{"compound": "gas-phase reaction GeMe3(NHMe) → GeMe3 + NHMe", "method": "CCSD(T)//PBE0-D3(BJ)", "remark": "not checked against measurements", "ΔH_diss(298 K) of the bond [kJ mol⁻¹]": 346.8}
{"compound": "amorphous InGaZnO4 (cooled at 3 K/ps)", "system": "O atom (bonded to 1 In, 1 Ga and 1 Zn; 2.98 Å from the defect) at an O vacancy holding one H (charge -1; as H on metal; the missing O was bonded to 2 In and 1 Zn; nearest metals Zn at 1.4 Å, Ga at 1.5 Å, In at 2.4 Å, Zn at 2.9 Å and Zn at 3.5 Å)", "method": "LAK on r2SCAN geometries", "remark": "such values missed their lab check; a learned potential made the glass; metals trap two of the electrons, and in HSE06 such forms are almost never as stable as charge +1", "nuclear quadrupole coupling constant C_Q of ¹⁷O [MHz]": 3.96}
{"compound": "hydroxylated α-cristobalite SiO₂(101) with 4.9 single silanols per nm²", "system": "reaction O-H* + SiMe3(OMe) → O-SiMe2(OMe)* + CH4 (first ligand exchange), 1.63 nm² cell", "method": "ωB97M-V//r2SCAN+rVV10", "remark": "r2SCAN+rVV10 missed its lab check on barriers", "activation barrier relative to the adsorbed state [eV]": 2.10, "transition-state energy relative to the separated reactants [eV]": 1.29, "ΔE‡_rev (adsorbed products) [eV]": 3.35}
{"compound": "amorphous MoO3 with 4.1 OH per nm² (a model of molybdenum's native oxide)", "system": "reaction O-H* + HfCl4 → O-HfCl3* + HCl, 1.46 nm² cell, gas at 10 Pa", "method": "transition-state theory on HSE06-D3(BJ)//r2SCAN+rVV10", "remark": "not checked against measurements; one patch of a glass that a learned potential made", "−k_B d ln k_des/d(1/T) of the gaseous product at 250 °C [eV]": 0.46, "decadic logarithm of the rate constant for release of the gaseous product from the surface in s⁻¹ at 250 °C": 11.1}